DFT results

compound, symmetry, system, method, remark, result
clean (100) surface of silicon with p(2×2) ordering of buckled dimers, -, "C atom (bonded to H and 2 C) of intact adsorbed Pt(MeCp)Me3, adsorbed at a surface density of 0.85 × 10¹⁴ per cm²", PBEsol ΔSCF on r2SCAN+rVV10 geometries, "not checked against measurements; partly dissociated, with a bond stretched by over 18%; at best metastable, as a reacted form is lower", "core-level C 1s binding-energy shift (relative to C bonded to H, 2 C and Pt in gaseous Pt(MeCp)Me3, 1.43, 1.43 and 2.33 Å from its heavy neighbours) -1.08 eV"
the reaction SiH4* + I* → SiH3* + HI* on Si-terminated tetragonal MoSi2(112) precovered with 5.6 I per nm², -, 1.24 nm² cell, RPBE//rev-vdW-DF2, "not checked against measurements; the surface itself rearranges; the layer rearranges into a higher form than its reference, and a lower one may exist; the search may have missed a lower arrangement of the layer", "surface reaction energy ΔE, each adsorbate in its own cell 0.31 eV"
the reaction N2H4* → 2 NH2* on Rh(211) precovered with 5.6 Cl per nm², -, 1.07 nm² cell, r2SCAN+rVV10//rev-vdW-DF2, the same calculation in rev-vdW-DF2 missed its lab check on clean surfaces' barriers; the slab's lower magnetic state isn't used, "activation barrier relative to the adsorbed reactant 0.90 eV; reverse activation energy relative to the separately adsorbed products 2.03 eV; transition-state energy relative to that on the clean surface, both referenced to the gas phase 0.39 eV"
a free-standing (001) film of 6 cation layers cut from monoclinic (P21/c) Hf0.5Zr0.5O2, -, "Hf and Zr in alternate planes, 2×1 cell, bare, doped with 2 Sc for Hf and 1 O vacancy per 53 Å² cell, dopants in the outermost cation layer at the face with the lower vacuum level before doping", r2SCAN+rVV10, this method missed its lab check, "E_seg, energy with the dopants at the segregated site minus that with them at the film center -0.805 eV per Sc"
β-Si3N4(0001) with 6.0 F and 6.0 NH per nm², -, "intact adsorbed AlMe2Cl, coverage 0.67 per nm²", r2SCAN on r2SCAN+rVV10 geometries, -, vacuum level with the adsorbate relative to that of the adsorbate-free surface 0.29 eV
oxygen interstitial (O_i) in amorphous In-Zn oxide with In:Zn = 5:1, -, "at a site where it rests at charge 0 as a peroxide ion, with O bonded to Zn at 1.98 Å, Zn at 2.05 Å, In at 2.22 Å, and O bonded to Zn at 2.01 Å, In at 2.42 Å, In at 2.44 Å", DFT-HSE06, "a learned potential made the glass; not checked against measurements, and a related check on crystals missed; a single hole may be bound too weakly; one site in one model; includes a lasting rearrangement of the glass; a lower form of another sort isn't counted", effective correlation energy U -1.19 eV
MgO, Fm-3m, "Va_Mg–Sc_Mg pair, charge +2, spin 3/2, about C2v symmetry, nucleus: O with 6 Mg at 2.09 to 2.13 Å, 5.12 Å from the atom with the most spin, mean of 2 alike", DFT-HSE06, -, ¹⁷O isotropic hyperfine coupling constant -0.70 MHz; electron–nuclear dipolar coupling constant T for ¹⁷O (A∥ = A_iso + 2T) -1.82 MHz; quadrupolar coupling constant χ of oxygen-17 -0.82 MHz; nuclear quadrupole coupling asymmetry η 0.30; net unpaired spin inside the atomic Voronoi polyhedron 0.030 electrons; integrated s spin density inside the atomic PAW sphere 0.001 electrons
rhombohedral LaAlO3, R-3c, Y on Al's site, DFT-HSE06, -, "zero-phonon line for electron capture in charge state +1 5.16 eV; Franck-Condon shift dFC for capture of an electron by a center of charge +1 1.32 eV; average phonon energy ⟨ħω⟩ for electron trapping at a defect of charge +1 63 meV; Huang–Rhys factor S (lower bound, electron capture, q = +1) 21.0; classical activation energy for non-radiative electron capture by a centre of charge +1 2.80 eV; Eem (radiative e⁻ capture, initial charge +1) 3.84 eV"
gas-phase dissociative ionization e⁻ + SiH2(NMe2) → SiH2 + NMe2⁺ (rearranged) + 2 e⁻, -, -, ωB97M-V//ωB97X-D3(BJ), not checked against measurements, thermodynamic threshold (T = 0 K) 8.62 eV
amorphous SiO2 with 4.1 OH per nm², -, "reaction O-H* + O-Ga(NMe2)2* → (O)2Ga(NMe2)* + HNMe2 (later ligand exchange; following O-H* + Ga(NMe2)3 → O-Ga(NMe2)2* + HNMe2; the grafted Ga is bonded to one O and one OH of the surface), 1.45 nm² cell", HSE06-D3(BJ)//r2SCAN+rVV10, one patch of a glass that a learned potential made; the starting surface has a lower form, "computed thin-slab Eg including surface states prior to reaction 4.11 eV; pre-reaction HOMO level of the slab relative to E_vac -5.63 eV; position of the initial slab's lowest empty electronic state relative to E_vac -1.53 eV; computed thin-slab band gap including surface states at the transition state 5.42 eV; computed gap between the highest occupied and lowest unoccupied levels of the reacted thin slab (surface states included, any gaseous product removed) 5.03 eV; slab HOMO energy vs. vacuum after reaction (any gas-phase product removed) -7.00 eV"
"ZnO(10-10) (wurtzite, clean surface)", -, "surface Zn atom (bonded to H and 3 O; 0.3 Å above the adsorbate-free surface's top heavy atom) beside reacted GeH4 (split into GeH3 (on O) and H (on Zn)), adsorbed at a surface density of 0.75 × 10¹⁴ per cm²", r2SCAN+rVV10, other products may be lower, d_Zn-H 1.55 angstrom; smallest bond length d(Zn–O) 1.99 angstrom; longest Zn–O bond length 2.20 angstrom
α-quartz GeO2, -, "point defect Y_Ge, charge +2, spin 3/2, about C1 symmetry, nucleus: Y with 7 O at 1.98 to 2.81 Å, part of the defect, 3.3 Å from the atom with the most spin", r2SCAN on HSE06 geometries, "a lower, rearranged state exists; a state with opposed spins is lower; the ground state is unsure", net unpaired spin inside the atomic Voronoi polyhedron -0.018 electrons